Simulation summary

| compound | case | functional | remark | result |
|---|---|---|---|---|
| amorphous ternary oxide containing gallium and zinc in a mole ratio of 1 to 5 | Zn atom (bonded to 5 O; to 4 O without the defect; 2.48 Å from the defect) at interstitial H (charge -1; as a hydroxyl; nearest metals Zn at 2.3 Å, Zn at 2.4 Å, Zn at 2.5 Å, Ga at 2.5 Å and Zn at 2.7 Å) | LAK on r2SCAN geometries | such values missed their lab check; a learned potential made the glass; metals trap two of the electrons, and in HSE06 such forms are almost never as stable as charge +1; includes a lasting rearrangement of the glass | ⁶⁷Zn C_Q 15.0 MHz |
| amorphous InGaZnO_x (In/Ga/Zn molar ratio 1/3/6) | Zn atom (bonded to 4 O; 3.04 Å from the defect) at interstitial H (charge +1; as a hydroxyl; nearest metals Ga at 2.5 Å, Zn at 2.6 Å, In at 3.0 Å, Zn at 3.0 Å and Zn at 3.1 Å) | r²SCAN | such values missed their lab check; a learned potential made the glass | ⁶⁷Zn C_Q -24.0 MHz; EFG asymmetry parameter η 0.21 |
| a-InGaZnO₄ at a low density of 5.24 g/cm³ | Zn atom (bonded to 4 O; to 5 O without the defect; 2.73 Å from the defect) at interstitial H (charge +1; as a hydroxyl; nearest metals Ga at 2.4 Å, In at 2.6 Å, Zn at 2.7 Å, Ga at 2.9 Å and Zn at 3.4 Å) | LAK on r2SCAN geometries | such values missed their lab check; a learned potential made the glass | ⁶⁷Zn C_Q 14.8 MHz |
| amorphous ternary oxide containing gallium and zinc in a mole ratio of 1 to 1 | Zn atom (with a share of the trapped electrons; neighbours O at 1.92, 2.22 and 2.30 Å; nearest metal Zn at 2.39 Å; 1.66 Å from the defect) at an O vacancy holding one H (charge -1; as H on metal; the missing O was bonded to 1 Ga and 3 Zn; nearest metals Zn at 1.7 Å, Ga at 1.7 Å, Zn at 1.8 Å, Zn at 2.1 Å and Zn at 3.7 Å) | LAK on r2SCAN geometries | such values missed their lab check; a learned potential made the glass; it may ionize in a larger cell; metals trap two of the electrons | ⁶⁷Zn C_Q -34.8 MHz; EFG asymmetry parameter η 0.29 |
| amorphous ternary oxide containing indium and zinc in a mole ratio of 1 to 3 | Zn atom (bonded to 4 O; 3.82 Å from the defect) at an O vacancy (charge 0; the missing O was bonded to 1 In and 3 Zn; nearest metals Zn at 1.8 Å, Zn at 1.9 Å, In at 2.2 Å, Zn at 2.8 Å and Zn at 3.4 Å) | HSE06 on r2SCAN geometries | such values missed their lab check; a learned potential made the glass | ⁶⁷Zn C_Q 22.2 MHz |
| amorphous In-Zn oxide (In:Zn = 1:5) | Zn atom (bonded to 4 O at 1.89 to 2.06 Å), defect-free, quenched sample 4 | r2SCAN with semicore states | such values missed their lab check; a learned potential made the glass | ⁶⁷Zn C_Q 32.5 MHz |
| amorphous InGaZnO_x (In/Ga/Zn molar ratio 5/1/3) | Zn atom (bonded to 5 O; 3.01 Å from the defect) at interstitial H (charge +1; as a hydroxyl; nearest metals Ga at 2.3 Å, In at 2.5 Å, Ga at 2.8 Å, In at 2.9 Å and Zn at 3.0 Å) | HSE06 on r2SCAN geometries | such values missed their lab check; a learned potential made the glass; includes a lasting rearrangement of the glass | ⁶⁷Zn C_Q 12.6 MHz |
| amorphous ternary oxide containing gallium and zinc in a mole ratio of 2 to 1 | Zn atom (bonded to 4 O at 1.90 to 2.14 Å), defect-free, quenched sample 5 | r2SCAN with semicore states | such values missed their lab check; a learned potential made the glass | ⁶⁷Zn C_Q 29.9 MHz |
| amorphous ternary oxide containing gallium and zinc in a mole ratio of 1 to 2 | Zn atom (bonded to 4 O; to 5 O without the defect; 2.65 Å from the defect) at interstitial H (charge -1; as a hydroxyl; nearest metals Zn at 2.4 Å, Zn at 2.6 Å, Zn at 2.6 Å, Zn at 2.6 Å and Zn at 2.7 Å) | LAK on r2SCAN geometries | such values missed their lab check; a learned potential made the glass; metals trap two of the electrons, and in HSE06 such forms are almost never as stable as charge +1; includes a lasting rearrangement of the glass | ⁶⁷Zn C_Q 24.5 MHz |
| amorphous In-Zn oxide (In:Zn = 1:2) | Zn atom (bonded to 4 O; 3.11 Å from the defect) at interstitial H (charge -1; as a hydroxyl; nearest metals Zn at 2.2 Å, Zn at 2.4 Å, Zn at 2.5 Å, Zn at 2.5 Å and Zn at 2.6 Å) | LAK on r2SCAN geometries | such values missed their lab check; a learned potential made the glass; it may ionize in a larger cell; metals trap two of the electrons, and in HSE06 such forms are almost never as stable as charge +1; includes a lasting rearrangement of the glass | ⁶⁷Zn C_Q 41.7 MHz |
| amorphous ternary oxide containing indium and zinc in a mole ratio of 2 to 1 | Zn atom (bonded to 4 O at 1.93 to 2.04 Å), defect-free, quenched sample 8 | r2SCAN with semicore states | such values missed their lab check; a learned potential made the glass | ⁶⁷Zn C_Q 34.6 MHz |
| amorphous InGaZnO_x (In/Ga/Zn molar ratio 1/4/1) | Zn atom (bonded to 5 O; 3.35 Å from the defect) at interstitial H (charge -1; as H on metal; nearest metals Ga at 1.6 Å, Ga at 1.6 Å, Ga at 2.5 Å, Ga at 3.1 Å and Ga at 3.3 Å) | LAK on r2SCAN geometries | such values missed their lab check; a learned potential made the glass; usually not the lowest form at this charge; includes a lasting rearrangement of the glass; the sign means little, as η is near 1 | ⁶⁷Zn C_Q -14.4 MHz |
| amorphous In-Ga-Zn oxide (In:Ga:Zn = 3:1:2) | Zn atom (neighbours O at 1.91, 1.91 and 2.01 Å; H at 1.70 Å; nearest metal In at 2.97 Å; 1.7 Å from the defect) at interstitial H (charge -1; as H on metal; nearest metals Zn at 1.7 Å, In at 1.9 Å, In at 2.2 Å, In at 2.8 Å and In at 3.2 Å) | LAK on r2SCAN geometries | such values missed their lab check; a learned potential made the glass; usually not the lowest form at this charge | ⁶⁷Zn C_Q 24.5 MHz; EFG asymmetry parameter η 0.63 |
| amorphous ternary oxide containing gallium and zinc in a mole ratio of 5 to 1 | Zn atom (bonded to 4 O; 3.28 Å from the defect) at an O vacancy holding one H (charge +1; as H on metal; the missing O was bonded to 3 Ga; nearest metals Ga at 1.6 Å, Ga at 2.0 Å, Ga at 3.0 Å, Ga at 3.1 Å and Zn at 3.3 Å) | LAK on r2SCAN geometries | such values missed their lab check; a learned potential made the glass; includes a lasting rearrangement of the glass; the sign means little, as η is near 1 | ⁶⁷Zn C_Q 34.1 MHz |
| amorphous InGaZnO_x (In/Ga/Zn molar ratio 5/1/6) | Zn atom (bonded to 4 O; 3.65 Å from the defect) at an O vacancy holding one H (charge +1; as H on metal; the missing O was bonded to 2 In and 2 Zn; nearest metals In at 1.8 Å, In at 2.1 Å, Zn at 2.4 Å, Zn at 2.7 Å and Zn at 2.9 Å) | LAK on r2SCAN geometries | such values missed their lab check; a learned potential made the glass; includes a lasting rearrangement of the glass | ⁶⁷Zn C_Q -20.8 MHz |
| amorphous InGaZnO_x (In/Ga/Zn molar ratio 1/3/2) | Zn atom (bonded to 4 O; 3.60 Å from the defect) at an O vacancy (charge 0; the missing O was bonded to 2 Ga and 2 Zn; nearest metals Zn at 1.5 Å, Ga at 1.5 Å, Zn at 2.3 Å, Ga at 2.3 Å and Ga at 3.5 Å) | r²SCAN | such values missed their lab check; a learned potential made the glass; the sign means little, as η is near 1 | ⁶⁷Zn C_Q 18.3 MHz; EFG asymmetry parameter η 0.99 |
| amorphous In-Ga-Zn oxide (In:Ga:Zn = 1:1:4) | Zn atom (bonded to 4 O; 2.60 Å from the defect) at interstitial H (charge -1; as a hydroxyl; nearest metals Zn at 2.3 Å, Zn at 2.5 Å, Zn at 2.5 Å, Zn at 2.6 Å and Ga at 2.9 Å) | HSE06 on r2SCAN geometries | such values missed their lab check; a learned potential made the glass; it may ionize in a larger cell; metals trap two of the electrons, and in HSE06 such forms are almost never as stable as charge +1; includes a lasting rearrangement of the glass | ⁶⁷Zn C_Q -16.9 MHz |
| amorphous InGaZnO_x (In/Ga/Zn molar ratio 2/3/1) | Zn atom (bonded to 5 O; 2.48 Å from the defect) at interstitial H (charge -1; as a hydroxyl; nearest metals Ga at 2.3 Å, Zn at 2.5 Å, In at 2.6 Å, Ga at 3.1 Å and In at 3.1 Å) | LAK on r2SCAN geometries | such values missed their lab check; a learned potential made the glass; metals trap two of the electrons, and in HSE06 such forms are almost never as stable as charge +1; includes a lasting rearrangement of the glass | ⁶⁷Zn C_Q 31.1 MHz |